Calculated properties

Compound; Space group; Case; Functional; Result
ordered In0.25Al0.75Se; R3m, #160; -; r2SCAN+rVV10 with independent particles and HSE06's gap; "high-frequency dielectric constant ε_∞ in the independent-particle approximation 6.50; spread in the absorption edge across light polarizations 0.87 eV; photovoltaic efficiency limit for an absorber thickness of 500 nm 9.9 %; absorption coefficient at 589 nm 0.12 per μm"
Ca2ZnN2; I4/mmm, #139; -; an independent-particle absorption spectrum (r2SCAN+rVV10, shifted to HSE06's gap); "high-frequency dielectric constant ε_∞ in the independent-particle approximation 5.68; long-wavelength birefringence in the independent-particle approximation 0.492; static refractive index in the independent-particle approximation 2.38; spread in the absorption edge across light polarizations 0.04 eV; calculated absorption onset relative to the band gap 0.98 eV"
tetragonal bismuthyl iodide; P4/nmm, #129; -; r2SCAN+rVV10 with independent particles and r2SCAN+rVV10's gap; "high-frequency dielectric constant ε_∞ in the independent-particle approximation 7.49; spread in the absorption edge across light polarizations 0.39 eV"
Rb6Na2Sb2S9; P-3m1, #164; -; an independent-particle absorption spectrum (r2SCAN, shifted to HSE06's gap); "high-frequency dielectric constant ε_∞ in the independent-particle approximation 3.22; long-wavelength birefringence in the independent-particle approximation 0.040; static refractive index in the independent-particle approximation 1.80; calculated absorption onset relative to the band gap 1.27 eV"
NaCdP; P4/nmm, #129; -; r2SCAN+rVV10 with independent particles and HSE06's gap; "high-frequency dielectric constant ε_∞ in the independent-particle approximation 9.15; spread in the absorption edge across light polarizations 0.47 eV; absorption coefficient at 589 nm 8.24 per μm"
Ca2CuPBr2; P63/mmc, #194; -; r2SCAN+rVV10 with independent particles and HSE06's gap; "high-frequency dielectric constant ε_∞ in the independent-particle approximation 5.50; spread in the absorption edge across light polarizations 0.95 eV; photovoltaic efficiency limit for an absorber thickness of 500 nm 7.8 %; absorption coefficient at 589 nm 0.00 per μm"
MgSnSeBr2; Cmcm; -; r2SCAN+rVV10 with independent particles and HSE06's gap; "high-frequency dielectric constant ε_∞ in the independent-particle approximation 5.35; Abbe number 12.8; spread in the absorption edge across light polarizations 0.38 eV; photovoltaic efficiency limit for an absorber thickness of 500 nm 2.7 %; absorption coefficient at 589 nm 0.00 per μm"
NaNbI2Cl6; P-1, #2; gap: HSE06, wavelength: 620, thickness: 500; r2SCAN with independent particles and HSE06's gap; high-frequency dielectric constant ε_∞ in the independent-particle approximation 4.86